Crystal & Case & Theory & Remark & Result \\
\hline
an isolated pair of neutral Cd and Cs atoms & lowest electronic state found, relative to the separate atoms & scalar-relativistic Hartree-Fock & not checked against measurements & interaction energy (1.4 Å apart) 61.84 eV; interaction energy (1.5 Å apart) 43.78 eV; interaction energy (1.6 Å apart) 31.55 eV; interaction energy (1.8 Å apart) 17.17 eV; interaction energy (2 Å apart) 9.930 eV; interaction energy (2.2 Å apart) 6.068 eV \\
an isolated pair of neutral Cu and As atoms & lowest electronic state found, relative to the separate atoms & scalar-relativistic LDA & not checked against measurements & interaction energy (0.6 Å apart) 828.2 eV; interaction energy (0.7 Å apart) 477.9 eV; interaction energy (0.8 Å apart) 282.9 eV; interaction energy (0.9 Å apart) 164.3 eV; interaction energy (1 Å apart) 96.23 eV; interaction energy (1.1 Å apart) 57.50 eV \\
an isolated pair of neutral Si and Ca atoms & lowest electronic state found, relative to the separate atoms & scalar-relativistic MP2 & not checked against measurements & interaction energy (1.6 Å apart) 7.478 eV; interaction energy (1.8 Å apart) 3.870 eV; interaction energy (2 Å apart) 2.048 eV; interaction energy (2.2 Å apart) 0.305 eV; interaction energy (2.4 Å apart) -0.730 eV \\
single gas-phase pair of neutral H and Fe atoms & lowest electronic state found, relative to the separated-atom limit & scalar-relativistic r2SCAN & not checked against measurements & interaction energy (0.6 Å apart) 33.49 eV; interaction energy (0.7 Å apart) 18.78 eV; interaction energy (0.8 Å apart) 10.37 eV; interaction energy (0.9 Å apart) 5.264 eV; interaction energy (1 Å apart) 2.082 eV; interaction energy (1.1 Å apart) 0.103 eV \\
single gas-phase pair of neutral Be and Re atoms & lowest electronic state found, relative to the separated-atom limit & scalar-relativistic Hartree-Fock & not checked against measurements & interaction energy (0.45 Å apart) 661.2 eV; interaction energy (0.5 Å apart) 483.5 eV; interaction energy (0.6 Å apart) 274.3 eV \\
single gas-phase pair of neutral F and Se atoms & lowest electronic state found, relative to the separated-atom limit & scalar-relativistic ωB97M-V & not checked against measurements & interaction energy (0.45 Å apart) 847.8 eV; interaction energy (0.5 Å apart) 624.1 eV; interaction energy (0.6 Å apart) 361.0 eV; interaction energy (0.7 Å apart) 216.4 eV; interaction energy (0.8 Å apart) 126.1 eV; interaction energy (0.9 Å apart) 71.31 eV \\
an isolated pair of neutral H and Mo atoms & lowest electronic state found, relative to the separate atoms & scalar-relativistic CCSD(T) & not checked against measurements; less sure, as one determinant describes the pair poorly & interaction energy (0.05 Å apart) 8004.6 eV \\
single gas-phase pair of neutral Sc and Te atoms & lowest electronic state found, relative to the separated-atom limit & scalar-relativistic MP2 & not checked against measurements & interaction energy (0.25 Å apart) 11147.3 eV; interaction energy (0.3 Å apart) 7226.5 eV; interaction energy (0.35 Å apart) 4873.7 eV; interaction energy (0.4 Å apart) 3424.7 eV; interaction energy (0.45 Å apart) 2492.3 eV; interaction energy (0.5 Å apart) 1863.2 eV \\